Calculated properties

[PBE] orthorhombic ordered Sn0.25Ge0.25Si0.5O2 (Immm) (remark: doubtful: it includes the strain energy of another functional's geometry): enthalpy of mixing ΔH_mix from the Cmmm end members GeSiO4 and SnSiO4 = 19.38 meV per atom